Simulation summary

HSE06-D3(BJ)//r2SCAN+rVV10 predicts that the etch step (*O)3ZrF + HF(g) → (*O)2ZrF2···*OH (HF adding across the Zr-O back bond; Zr in place of the reacting Si atom) on hydroxylated (101) face of α-cristobalite (SiO2) bearing 4.9 Q³ silanols per nm² (cell area 1.63 nm²) (remark: r2SCAN+rVV10 missed its lab check on barriers; a lower path may exist) has a TS energy relative to isolated reactants of -0.37 eV and a back-reaction barrier of 0.41 eV.

HSE06 ΔSCF on r2SCAN+rVV10 geometries gives a surface Ga atom (bonded to 3 O, and to N of the adsorbate; 1.9 Å below the adsorbate-free surface's top heavy atom) beside reacted ZrCp(NMe2)3 (split into C9H17N2Zr (on O and Zn) and C2H6N (on Ga)) on bare a-InGaZnO4 (surface coverage 0.86 nm⁻²) (remark: its lab check passed, but had no case like this; one small patch, and a learned potential made the glass; other products may be lower) an EB(Ga 2p3/2) − EB(substrate Ga 2p3/2) of -0.25 eV.

LDA gives rutile TiO2 with 2 Ti replaced by Pb and 2 oxygen vacancies in a supercell of 8 formula units (space group Cm, lowest-energy configuration sampled, fully relaxed at zero pressure, a ≤ b in the parent rutile frame) (remark: the same calculation in r2SCAN+rVV10 missed its lab check; the rutile cell is probably only metastable; the rutile cell is partly reconstructed; the cell is polar, so this may be a frozen ferroelectric's response; undoped rutile TiO2 comes out much too soft) a frequency of the soft mode polarized along a of 135 cm-1, a wavenumber of the soft transverse optical phonon polarised along b of 135 cm-1, a frequency of the c-polarised soft phonon of 52 cm-1, a fraction of the a-axis ionic permittivity due to the soft mode of 0.13, a soft-mode dielectric strength normalised to the sum over all polar phonons (E ∥ b) of 0.13 and a soft-mode fraction of the ionic dielectric constant along c of 0.35.

r2SCAN+rVV10 on rescaled rev-vdW-DF2 geometries gives a single Ru_Si defect 2.5 Å beneath the Si-terminated t-WSi2(112) surface (remark: the same calculation in rev-vdW-DF2 missed its lab check on pure metals) a formation energy of substitutional Ru on the Si site (referenced to the elemental solids) of 1.98 eV and an impurity segregation energy, E(this site) − E(same site type 4.4 Å deep) of -0.61 eV.